First-principles data

DFT-HSE06 run on In3Al2P3Sb2 (Cm), (010) surface, 8.4 Å film finished: mean nearest-neighbour distance = 2.482 Å, film thickness measured between the outermost atomic centers = 7.580 Å, minimum nearest-neighbour distance = 2.325 Å
DFT-r2SCAN run on monoclinic ScBiS2(010) surface (#15), 5.5 Å film finished: calculated band gap = 0.32 eV
DFT-r2SCAN run on orthorhombic In2GaPBi2 (#22) finished: density of electronic states g(E) within roughly 0.4 eV on either side of the Fermi level = 0.082 states/eV per atom
r²SCAN+rVV10 run on orthorhombic ordered AlAs0.2Sb0.8(100) surface (#44), 4.3 Å film finished: VBM depth below vacuum = 5.50 eV
r²SCAN-L run on Nb5Si3 (P63/mcm), Pb substituting for Si, 1 in 12 (remark: doubtful: the average over energy may be far from the value at the Fermi level itself, and can even change the other way) finished: density of electronic states g(E) within roughly 0.4 eV on either side of the Fermi level = 0.597 states/eV per atom
DFT-r2SCAN run on CoPdGe2Si2 (R3m), Al substituting for Si (4-fold site), 1 in 8 finished: substitution energy E_sub = -0.76 eV
DFT-r2SCAN run on ReGa3 (P42/mnm), (100) surface, 9.7 Å film (remark: doubtful: it includes the strain energy of another functional's geometry) finished: surface energy = 1.80 J/m2
DFT-r2SCAN run on rhombohedral CsScS2 (#160) finished: ΔEf = -1.99 eV/atom
DFT-r2SCAN run on cubic Pd3In(311) surface (#221), 3.6 Å film finished: surface energy = 1.55 J/m2
DFT-r2SCAN run on tetragonal CaCo2SiP (#107) finished: lattice constant a = 3.802 Å, lattice parameter c = 9.793 Å, density = 5.091 g/cc, mean nearest-neighbour distance = 2.375 Å, minimum nearest-neighbour distance = 2.220 Å
PBEsol+D3 run on cubic BaF2 (Fm-3m), (110) surface, 4.3 Å film finished: surface energy = 0.58 J/m2; vs observed: BaF2 (fluorite, Fm-3m): surface energy = 0.28 J/m² (controlled cleavage)
HSEsol run on tetragonal TlInF3(100) surface (#139), 8.6 Å film finished: electron affinity χ = 2.66 eV
AM05 run on tetragonal CaCu2Al2(100) surface (#129), 4.1 Å film finished: surface energy = 1.31 J/m2
HSEsol run on hexagonal La2Ni2GeAs (#187) finished: density of electronic states g(E) within roughly 0.4 eV on either side of the Fermi level = 0.405 states/eV per atom
r²SCAN+D3(BJ) run on orthorhombic ordered K0.5Na1.5O (#74) finished: effective mass of electrons = 0.37 m_0
DFT-r2SCAN run on WMo5C3 (Cm), neutral C vacancy (next to 4 Mo and 2 W), 36-atom cell finished: density of electronic states g(E) within roughly 0.4 eV on either side of the Fermi level = 0.470 states/eV per atom
DFT-HSE06 run on cubic ThRu4P12 (#204), neutral vacant P site, 34-atom cell finished: calculated energy gap between occupied and unoccupied states = 0.000 eV
DFT-PBEsol run on monoclinic ordered Ba0.5Sr0.5YF5 (#12) finished: ΔEf = -3.99 eV/atom
HISS run on hexagonal LaH3O3(0001) surface, 5.7 Å film finished: calculated Eg (direct) = 6.249 eV
DFT-PBEsol run on orthorhombic SrMgSn(010) surface (#62), 9.7 Å film finished: surface energy = 0.82 J/m2
vdW-DF2 run on monoclinic Zr2Pt2Ga(010) surface (#15), 11.2 Å film (remark: doubtful: it includes the strain energy of another functional's geometry) finished: surface energy = 1.33 J/m2
MACE-MPA-0+D3(BJ) (machine-learned potential) run on orthorhombic AlGaGeO5 (#36) finished: V/N = 10.4 Å3/atom
DFT-r2SCAN run on Cu2ZnSiS4 (Pmn21), Pt substituting for Zn, 1 in 4 finished: lattice constant a = 7.372 Å, b-axis lattice constant = 6.312 Å, lattice parameter c = 6.155 Å, mean distance between the dopant and its 4 nearest neighbours = 2.385 Å, per-atom volume change ΔV/V0 = -0.088 %
r²SCAN+SOC run on tetragonal Sc5Pd2Au (#140), Hf atom occupying a Sc lattice site (12-fold site), 1 in 20 (remark: doubtful: it includes the strain energy of another functional's geometry) finished: substitution energy E_sub = 0.57 eV
rVV10 run on GeRhTe3 (R-3), sheet, 2 layers finished: VBM depth below vacuum = 4.99 eV
PET-OMAD-S (machine-learned potential) run on cubic V3W5 (#229), Ti atom occupying a W lattice site (next to 6 V and 2 W), 1 in 20 finished: substitution energy E_sub = 0.07 eV
DFT (LDA) run on trigonal Ge4Si5C3 (#156), neutral antisite Ge on the C sublattice (site 2 of 3), 36-atom cell, from the pure elements (remark: doubtful: it includes the strain energy of another functional's geometry) finished: defect formation energy = -1.40 eV
DFT-PBEsol run on ScInAl2N4 (P3m1), neutral In vacancy, 32-atom cell finished: calculated largest eigenvalue gap in the neighborhood of the Fermi level = 0.928 eV, calculated energy gap between occupied and unoccupied states = 0.036 eV
vdW-DF-cx run on Ag2ZnGeSe4 (I-4), B substituting for Ge, 1 in 5 (remark: doubtful: it includes the strain energy of another functional's geometry) finished: substitution energy E_sub = 0.92 eV
DFT-r2SCAN run on tetragonal MgZn2Se3(100) surface (#119), 8.1 Å film finished: surface energy = 0.45 J/m2
DFT-r2SCAN run on NbWIr2 (Pmmm), neutral W vacancy, 32-atom cell finished: mean radial displacement of the defect's first coordination shell (positive outward) = -0.014 Å, greatest distance moved by any host atom = 0.099 Å
DFT-r2SCAN run on CdSe (Pmmn), (100) surface, 10.8 Å film finished: electron affinity χ = 4.32 eV; vs observed: CdSe (wurtzite, P63mc): electron affinity = 4.95 eV (300 K)